CuInO(AsO4) (space group P21/c, No. 14); r2SCAN+rVV10; total magnetic moment per atom: 0.00 Bohr magnetons per atom
CrGa4Ge (space group P2221, No. 17); r2SCAN meta-GGA; total magnetic moment per atom: 0.00 Bohr magnetons per atom
CdCr2SeS3 (space group Imm2); HSE06 hybrid DFT; calculated smallest direct gap: 1.90 eV
CsKCoH3 (space group C2/m, No. 12); r2SCAN meta-GGA; mean atomic volume: 29.0 Å³/atom
CdZnSe2 (space group I-42d, No. 122), light: lamp, lifetime: 1, gap: HSE06, bands: semilocal; a photovoltaic cell's simulation (drift-diffusion, with HSE06's gap and AMSET on r2SCAN's bands); η_cell under lamp irradiation: 30.9 %; open-circuit voltage under lamp illumination: 0.86 V; J_sc/P_in under the lamp: 460 mA/W; FF (lamp illumination): 78 %
In2SbSe5 (space group C2/m); r2SCAN+rVV10; mean atomic volume: 25.9 Å³/atom
Mg2SiO4 (space group Imma); r2SCAN meta-GGA; bulk modulus K: 177 GPa; vs measured: Mg2SiO4 (orthorhombic): bulk modulus = 129 GPa (single crystal, adiabatic, ultrasonic)
MnSnVO6 (space group P2/c, No. 13); r2SCAN+U; formation energy per atom: -2.10 eV atom⁻¹
Ta3P(001) slab (space group P42/n, No. 86); r2SCAN meta-GGA; surface energy γ: 2.69 J/m^2
MnCoIr2 (space group C2/m); r2SCAN meta-GGA; mean atomic volume: 13.3 Å³/atom
In2Si (space group Cmcm); r2SCAN meta-GGA; density: 5.24 g/cm3; formation energy with respect to competing phases: 156 meV/atom; cohesion energy: 3.00 eV atom⁻¹; N(E_F): 0.41 per eV per atom
CrMnIr4 (space group Pmmn); GGA-PBEsol; bulk modulus K: 309 GPa
Cs13Fe17O32 (space group I-4, No. 82); r2SCAN+U; calculated smallest direct gap: 1.51 eV
KBC2O6 (space group C2, No. 5); r2SCAN meta-GGA; formation energy per atom: -1.83 eV atom⁻¹
wurtzite MnO(10-10) slab (space group P63mc, No. 186); r2SCAN meta-GGA; ionization potential: 3.74 eV
Li4Fe3CoAs4 (space group P-42m); r2SCAN+DMFT at 600 K with a fixed double counting, paramagnetic; band gap of the paramagnetic state from DMFT: 0.0 eV; max. local √⟨m_z²⟩ (DMFT): 2.25 μB; largest long-lived local moment of the paramagnet along a single axis from dynamical mean-field theory: 1.30 μB